First-principles data

At the HSE06 hybrid DFT level, TiSiO4 (titanium orthosilicate) (Cmmm) ((001) plane strained biaxially by -2%) shows a theoretical bandgap of 2.64 eV. At the r2SCAN meta-GGA level, orthorhombic GeS (Pnma) (+1% uniaxial strain along [010]) shows a theoretical bandgap of 1.25 eV. Experiment gives unstrained GeS (orthorhombic, Pnma) a band gap of 1.65 eV (direct).